Simulation summary

r2SCANh gives HgSn(BO$_{3}$)$_{2}$ (No. 148) a volume of 10.9 Å³ per atom. r2SCAN with the gap of HSE06, with independent particles predicts that BeSnP2 (I-42d) has a highest principal refractive index at 1550 nm of 3.16.